Calculated properties

1. bare Mo(110), surface Mo atom (bonded to 10 Mo, and to 2 C of the adsorbate; level with the adsorbate-free surface's top heavy atom; one of 2 alike) beside intact adsorbed pyrrole, coverage 0.89 per nm²: r²SCAN+rVV10 lower end of the Mo–Mo bond-length range 2.67 angstrom, longest Mo–Mo bond length 3.22 angstrom, shortest Mo(surface)–C(adsorbate) bond length 2.20 angstrom, d_max(Mo–C) to the adsorbate 2.39 angstrom
2. Cu (Fm-3m), A step (close-packed, with a square microfacet) on the (111) surface, unreconstructed, one layer high, from the vicinal (112) surface with terraces 5.8 Å wide: r²SCAN+rVV10 on rescaled PBEsol geometries (remark: this method missed its lab check) step energy per repeat unit along the edge 325 meV, formation energy per unit length of step edge 128.9 meV/Å
3. Ag_6 cluster on 1L-WSe2, unreacted with the surface: DFT (PBEsol) (remark: the same calculation in r2SCAN+rVV10 missed its lab check; the flat form isn't level) energy of the heaped or upright form less the flat-lying form -0.25 eV
4. amorphous InGaZnO4 of low density (5.24 g/cm³), O atom (bonded to 2 In and 1 Ga at 1.83 to 2.11 Å), defect-free, quenched sample 8: LAK on r²SCAN geometries (remark: such values missed their lab check; a learned potential made the glass) ¹⁷O quadrupolar coupling constant C_Q 4.48 MHz
5. HCHO adsorbed on Si-terminated TaSi2(10-12): optB88-vdW//rev-vdW-DF2 (remark: the same calculation in rev-vdW-DF2 missed its lab check on binding energies; the surface itself rearranges) harmonic-oscillator adsorption free energy at 10 Pa, 200 °C -0.69 eV, harmonic-oscillator adsorption free energy at 10 Pa, 300 °C -0.42 eV, harmonic-oscillator adsorption free energy at 10 Pa, 400 °C -0.15 eV
6. the reaction AlCpI2* → AlCpI* + I* on Al-terminated γ-TiAl(110): r²SCAN+rVV10//rev-vdW-DF2 (remark: the same calculation in rev-vdW-DF2 missed its lab check; the barrier may be too low, as DFT didn't follow the whole path; the slab's lower magnetic state isn't used) reaction barrier measured from the adsorbed reactant 0.86 eV, apparent activation barrier, referenced to the gas-phase reactant -1.02 eV
7. hydroxylated (-111) surface of monoclinic HfO2 with 2.3 terminal and 2.3 bridging OH groups per nm², C atom (bonded to 3 H and Si; one of 3 alike) of intact adsorbed SiMe3(NMe2), adsorbed at an areal density of 0.76/nm²: r²SCAN on r²SCAN+rVV10 geometries ground-state QTAIM charge of C -0.75 e, Q_Bader of C (final state, incl. core-hole charge) -1.38 e, gain in QTAIM electron population of the adsorbate due to the core hole (exaggerates the charge transfer) 0.09, CLS_max − CLS_min for C 1s over like atoms (initial state) 0.15 eV
8. 180° domain wall parallel to (10-10) in AgI (wurtzite, P6_3mc), IDB*, zigzag orientation, biaxial strain ε = +3% in the plane normal to [0001]: DFT (r2SCAN) (remark: not checked against measurements) DW energy 25.8 mJ/m², domain-wall motion barrier per unit wall area 37.2 mJ/m², polarization jump across the domain wall 37.0 μC cm⁻²
9. gallium nitride, iridium dopant on a gallium site, in the q = +2 charge state: DFT (r2SCAN) interatomic separation r(Ir-N) for the 3 N atoms closest to Ir 1.94 angstrom, k_stretch(Ir–N) for the 3 nearest N atoms 12.6 eV/Å², d(Ir–N) for the 4th nearest N atom 1.98 angstrom, k_stretch(Ir–N) for the 4th nearest N 10.7 eV/Å²
10. perovskite-phase SrTiO3 with Nb occupying 1 of the Ti sites and N occupying 1 of the O sites in 8 formula units, most favorable arrangement found, cell and ions relaxed, space group P1, referred to pseudo-cubic axes a ≤ b ≤ c: PBEsol on r²SCAN+rVV10 geometries (remark: this method missed its lab check) electronic contribution to the permittivity along a 6.17, high-frequency dielectric constant along b 6.22, ε^∞_cc 6.25
11. gas-phase reaction SiF(OMe)3 → Si(OMe)3 + F: a collision-limit estimate on CCSD(T)//PBE0-D3(BJ) (remark: not checked against measurements) maximum possible log10 k∞ at 200 °C, k∞ in s⁻¹ -58.2, maximum possible log10 k∞ at 300 °C, k∞ in s⁻¹ -45.0, maximum possible log10 k∞ at 400 °C, k∞ in s⁻¹ -35.7
12. amorphous Al2O3 with 7.2×10¹⁴ OH/cm², reaction [C8H17S]* + MoCl5 → Cl* + [C8H17S]MoCl4 at a full inhibitor layer of 1-octanethiol (bound by OctSH + OH* → C8H17S* + H2O; 4.5 per nm²), surface cell area 1.11 nm²: r²SCAN+rVV10 (remark: not checked against measurements; one patch of a glass that a learned potential made; the slab has a lower form) reaction energy from the separated reactants to the adsorbed products -1.14 eV
13. H adsorbed on clean Al(111), coverage 29.0 nm⁻², 0.83 nm² supercell: r²SCAN+rVV10 (remark: a rebuilt layer, which a real surface needn't reach; this method missed its lab check on level shifts) work function 4.00 eV, Φ(modified) − Φ(unmodified) -0.19 eV
14. cluster of 2 Ru atoms on Si(111) terminated by a single H on each top Si atom, lowest-energy structure found, surface reactions included: r²SCAN+rVV10 (remark: this method missed its lab check; it reacts with the surface, and a lower structure may well be missing) Eb = [n E_adatom/slab − E_cluster/slab − (n − 1) E_slab]/n 0.49 eV, formation energy per metal atom (reference: bulk metal) 2.06 eV, average binding energy per atom of the supported cluster, free-atom reference (positive = bound) 4.61 eV
15. clean Ru(0001), HfCl4 adsorbed on a full inhibitor layer of diethyl disulfide (bound by Et2S2 → 2 C2H5S*; 2.5 per nm²), less one molecule per cell,, at a gas pressure of 10 Pa, in a 1.57 nm² simulation cell: transition-state theory on rev-vdW-DF2//r²SCAN+rVV10 (remark: not checked against measurements; with estimated vibrations) base-10 logarithm of the equilibrium fractional coverage of the intact adsorbate at 250 °C, without reactions 0.0
16. short-circuited Mo(110)/Hf0.5Zr0.5O2(001)/Mo(110) capacitor with a polar Pca2_1 film, 8 cation planes thick, ordered alloy, bcc Mo strained to fit the film, abrupt single-domain model, polarization counted from cubic fluorite, with 1/2 H added for each outermost cation at its top interface, polarized away from the top interface, at the interface that the polarization points toward: r²SCAN+rVV10 (remark: not checked against measurements; the film reconstructed here) number of contacts from film O to electrode Mo, normalized by interface area 11.4 per nm², length of the shortest contact between oxygen in the film and molybdenum in the electrode 2.10 angstrom, ⟨d⟩ of O(film)–Mo(electrode) contacts 2.17 angstrom, number of contacts from film Hf to electrode Mo, normalized by interface area 15.1 per nm², length of the shortest contact between hafnium in the film and molybdenum in the electrode 2.78 angstrom, ⟨d⟩ of Hf(film)–Mo(electrode) contacts 3.33 angstrom
17. polar orthorhombic ZrO2 (space group 29) with a cation-site Ge fraction of 9.38%, zero external stress, one special quasi-random Zr29Ge3O64 cell, domain-wall-free switching with interchange of the spacer and polar layers: r²SCAN+rVV10 (remark: the polar phase is strongly distorted) mean anion displacement relative to the cations 0.393 angstrom, path-averaged effective charge of an anion -1.95 e
18. Cd-substituted polar orthorhombic HfO2 with Cd on 9.38% of cation sites and 4.69% of the O sites vacant to compensate it, fully relaxed Hf29Cd3O61 supercell, one special quasi-random structure: r²SCAN+rVV10 effective coordination number (ECN) of Cd 5.6, mean bond length around Cd 2.269 angstrom, effective coordination number (ECN) of Hf 6.5, mean bond length around Hf 2.123 angstrom, effective coordination number (ECN) of O 3.4, mean bond length around O 2.130 angstrom
19. nickel–ligand bond scission Ni(CH3N(CH2)CH2CH2N(CH3)CH3)* → Ni* + CH3N(CH2)CH2CH2N(CH3)CH3* on Al/Ni-terminated NiAl(110): RPBE//rev-vdW-DF2 (remark: this method puts whole depositions too far uphill) reaction energy relative to isolated adsorbed species, without coadsorbate interactions 0.77 eV
20. gaseous VBr3: PBE0-D3(BJ) energy of the broken-symmetry singlet relative to the triplet 39.0 kJ mol⁻¹
21. hafnium nitride (#225), ruthenium diffusion via vacancies, occupying the Hf lattice site, associated with a missing Hf atom: DFT (r2SCAN) (remark: this method missed its lab check; a lower path may be missing) diffusion activation energy at constant vacancy concentration 2.76 eV
22. gas-phase reaction HfCl3(OSiH3) → HfCl2(OSiH3) + Cl: a collision-limit estimate on ωB97M(2)//PBE0-D3(BJ) (remark: not checked against measurements) maximum possible log10 k∞ at 200 °C, k∞ in s⁻¹ -38.0, maximum possible log10 k∞ at 300 °C, k∞ in s⁻¹ -28.2, maximum possible log10 k∞ at 400 °C, k∞ in s⁻¹ -21.4
23. α-cristobalite SiO2(101) with 4.9 single silanols per nm², etch step (*NH)3SiF + CH3F(g) → (*NH)2SiF2 + *NH(CH3) (CH3F breaking the Si-N back bond; NH in place of three of the site's O neighbours), 1.63 nm² cell: transition-state theory on HSE06-D3(BJ)//r²SCAN+rVV10 (remark: r2SCAN+rVV10 missed its lab check on barriers) log10 of the rate per empty site in s⁻¹ for gas-phase reactant at 1 Torr crossing the barrier at 25 °C -42.3, log10 of the rate per empty site in s⁻¹ for gas-phase reactant at 1 Torr crossing the barrier at 250 °C -23.6, log10 of the rate per empty site in s⁻¹ for gas-phase reactant at 1 Torr crossing the barrier at 600 °C -13.3, log10 of the surface reaction rate constant in s⁻¹ at 25 °C, from the adsorbed state -37.6, log10 of the surface reaction rate constant in s⁻¹ at 250 °C, from the adsorbed state -16.8, log10 of the surface reaction rate constant in s⁻¹ at 600 °C, from the adsorbed state -5.7
24. ligand redistribution SiBr4(g) + Al(CH3)2Cl(g) → SiBr3Cl(g) + Al(CH3)2Br(g): transition-state theory with Eckart tunneling on ωB97M-V//ωB97X-D3(BJ) (remark: not checked against measurements) log₁₀ of the rate coefficient in cm³ molecule⁻¹ s⁻¹ at 100 °C in the high-pressure limit -24.2, log₁₀ of the rate coefficient in cm³ molecule⁻¹ s⁻¹ at 200 °C in the high-pressure limit -22.3, log₁₀ of the rate coefficient in cm³ molecule⁻¹ s⁻¹ at 300 °C in the high-pressure limit -21.0, log₁₀ of the rate coefficient in cm³ molecule⁻¹ s⁻¹ at 400 °C in the high-pressure limit -20.0